Calculated properties

| Crystal | System | Functional | Remark | Quadrupole coupling C_Q of ⁶⁷Zn [MHz] |
|---|---|---|---|---|
| amorphous InGaZnO4 of low density (4.75 g/cm³) | Zn atom (bonded to 4 O; 3.92 Å from the defect) at interstitial H (charge +1; as a hydroxyl; nearest metals Ga at 2.4 Å, In at 2.7 Å, Zn at 2.9 Å, In at 2.9 Å and Zn at 3.2 Å) | HSE06 on r²SCAN geometries | such values missed their lab check; a learned potential made the glass | 43.2 |
| amorphous In-Ga-Zn oxide (In:Ga:Zn = 2:2:1) | Zn atom (bonded to 5 O at 1.96 to 2.11 Å), defect-free, quenched sample 3 | LAK on r²SCAN geometries | such values missed their lab check; a learned potential made the glass | 30.6 |